First-principles data

Within r2SCAN+rVV10 with HSE06 band edges, the orthorhombic SrZrO$_3$(010)/monoclinic Ga$_2$O$_3$(100) interface is found to have a valence offset (film less substrate) of -0.0567 eV and a conduction offset (film less substrate) of 1.08 eV. the KBr(100)/CsPbF$_3$(100) interface was studied in r2SCAN+rVV10 with HSE06 band edges, where its valence offset (film less substrate) equals -1.48 eV and its conduction offset (film less substrate) equals 1.28 eV. TaN on AlP(001) was studied in r2SCAN with HSE06 band edges (remark: this method failed a lab check: a barrier's change between two contacts on one III–V crystal; this method failed a lab check: a barrier's change between two nitrides or other such compounds on Si or Ge), where its electron barrier equals 1.06 eV and its hole barrier equals 1.20 eV. P-3m1 MgCl2(0001) on Pnma GeSe(100) was studied in r2SCAN+rVV10, where its work of separation equals 0.216 J/m², its shortest distance across equals 3.51 Å and its interface dipole equals -0.0997 eV. CoSi$_2$(111) with a TiW(100) [bcc (100)] overlayer was studied in r2SCAN+rVV10, where its work of separation equals 4.37 J/m², its shortest distance across equals 2.48 Å and its contact potential equals -1.42 eV. Within r2SCAN+rVV10, Fm-3m Cu(110) on Im-3m W(110), fit 2 is found to have a work of separation of 4.27 J/m², a shortest distance across of 2.52 Å and a contact potential of -0.522 eV. Within r2SCAN+rVV10 with HSE06 band edges, Ti$_3$Al(10$\bar{1}$0)/cubic CuI(100), coincidence cell 2 (remark: this method failed a lab check: a barrier's change between two metals on one substrate) is found to have an electron barrier of 0.994 eV and a hole barrier of 1.56 eV. Within r2SCAN+rVV10 with HSE06 band edges, Fm-3m NaF(100) on Pnma YF3(010) is found to have a valence offset (film less substrate) of 0.819 eV and a conduction offset (film less substrate) of -0.659 eV. Within r2SCAN+rVV10 with HSE06 band edges, the CdF$_2$(110)/Sc$_2$Se$_3$(001) interface is found to have a valence offset (film less substrate) of -4.84 eV and a conduction offset (film less substrate) of -0.861 eV. Within r2SCAN+rVV10, Y$_3$Al$_5$O$_{12}$(110) with a RbCaF$_3$(110) overlayer is found to have a shortest distance across of 1.76 Å. Within r2SCAN, AuSr on amorphous HfO2 (remark: a learned potential made the glass) is found to have a work function of the parted electrode of 2.58 eV and a unrelaxed work of separation of 2.08 J/m². Within r2SCAN+rVV10, Ba$_2$SnO$_4$(001) with a Pt(100) overlayer is found to have a shortest distance across of 2.17 Å and an interface dipole of 3.71 eV. a vertical MgAl$_2$S$_4$/ZrS$_2$ heterostructure of monolayers was studied in HSE06 with r2SCAN's spin-orbit shift, where its theoretical lower sheet's gap equals 1.98 eV and its theoretical upper sheet's gap equals 3.02 eV. Within r2SCAN, NaLiSi$_4$N$_6$ (P3$_1$) is found to have a bulk modulus of 188 GPa. a Ga$_{0.625}$In$_{0.375}$As/Al$_{0.375}$Ga$_{0.625}$As$_{0.5}$Sb$_{0.5}$ heterostructure, strained to In$_{0.125}$Al$_{0.875}$As (001) was studied in HSE06 + SOC, where its electron barrier from the first layer into the second equals 0.747 eV, its hole barrier from the first layer into the second equals -0.306 eV, its theoretical first layer's gap equals 0.788 eV and its theoretical second layer's gap equals 1.23 eV. Cu$_3$VSe$_4$(110) with a CaF$_2$(110) overlayer was studied in r2SCAN+rVV10, where its work of separation equals 0.614 J/m², its shortest distance across equals 1.94 Å and its interface dipole equals -0.846 eV. SrO(100) with a RbI(100) overlayer was studied in r2SCAN+rVV10, where its work of separation equals 0.267 J/m², its shortest distance across equals 3.30 Å and its interface dipole equals 0.133 eV. P63mc BeO(10-10) on C2/c LaNbO4(110) was studied in r2SCAN+rVV10, where its work of separation equals 0.977 J/m², its shortest distance across equals 1.62 Å and its interface dipole equals 1.78 eV. SnF$_3$(100) with a ThS$_2$(100) overlayer was studied in r2SCAN+rVV10, where its work of separation equals 0.885 J/m², its shortest distance across equals 2.24 Å and its interface dipole equals 0.818 eV. Na4AlSi7ON11 (P1) was studied in r2SCAN, where its volume equals 10.7 Å³/atom. Within r2SCAN+rVV10, HoN(100) with a CsCuO(100) overlayer is found to have a work of separation of 0.717 J/m², a shortest distance across of 2.21 Å and an interface dipole of -1.22 eV. C2/m TaSb2(001) on Pm-3m BaSnO3(110) was studied in r2SCAN+rVV10, where its shortest distance across equals 1.84 Å and its interface dipole equals -0.700 eV. Pt(111)/Ga$_7$Te$_{10}$(01$\bar{1}$2) was studied in r2SCAN+rVV10 with HSE06 band edges (remark: this method failed a lab check: a barrier's change between two metals on one substrate), where its electron barrier equals 0.883 eV and its hole barrier equals 0.604 eV. Within r2SCAN+rVV10, the interface between Ni(001) and β-gallia-type Al$_2$O$_3$(100) is found to have a spacing of 2.16 Å.